Within DFT (LDA), a sheet of CaCl2 (-3% uniaxial strain in its plane, at right angles to a shortest lattice vector) is found to have an electron effective mass of 0.88 m₀.
Within DFT (LDA), CdMg7S6Te2 (P3m1) is found to have an electron effective mass of 0.24 m₀.
Within GLLB-SC, double perovskite strontium magnesium tungstate (I4/m) ((001) in-plane biaxial strain of -2.4%) (remark: doubtful) is found to have an electron effective mass of 1.84 m₀.
Within DFT (r2SCAN), monoclinic sodium hydroxide is found to have an electron effective mass of 0.49 m₀.
Within DFT (PBEsol), FePdAs2Se2 (P21) (remark: doubtful: the gap is so narrow that the bands may be inverted) is found to have an electron effective mass of 0.31 m₀.
In2GaAlP4 (I-4) ((100) in-plane biaxial strain of +2%) was studied in revTPSS, where its electron effective mass equals 0.11 m₀.
Within WC, Ga3YN4 (Cm) is found to have an electron effective mass of 0.16 m₀.
Sn3GeSi2N8 (Pm) ((010) in-plane biaxial strain of +0.8%) was studied in PBE+D3(BJ), where its electron effective mass equals 0.24 m₀.
KLaZr2O6 (I-42m) ((001) in-plane biaxial strain of +1.2%) was studied in DFT (PBEsol), where its electron effective mass equals 1.57 m₀.
Within optB86b-vdW, lutetium niobate (P-4m2) (remark: doubtful) is found to have an electron effective mass of 0.59 m₀.
ZrPCl (P-4m2) (0.5 GPa) was studied in TPSS, where its electron effective mass equals 0.25 m₀.
CaF2 (P42/mnm) was studied in DFT (PBE), where its electron effective mass equals 0.60 m₀.
Within DFT (LDA), TiSi2O6 (C222) (2 GPa) (remark: doubtful) is found to have an electron effective mass of 2.62 m₀.
BaSrZr2O6 (Imm2) ((010) in-plane biaxial strain of -1%) was studied in revPBE (remark: doubtful: the result may have an error that comes from the set-up or the analysis), where its electron effective mass equals 0.63 m₀.
Within DFT (PBE), Al5PAs2Sb2 (Cm) (+2.4% uniaxial strain along [001]) (remark: doubtful) is found to have an electron effective mass of 0.36 m₀.
Within DFT (PBE), LiAgCl2 (Pmn21) is found to have an electron effective mass of 0.44 m₀.